Si22.1Al6.9Ti5.5O65.5 glass; r2SCAN+rVV10 (remark: a learned potential made the glass); specific heat capacity in the harmonic approximation at 500 K 0.945 kJ/(kg K); specific heat capacity in the harmonic approximation at 600 K 1.00 kJ/(kg K)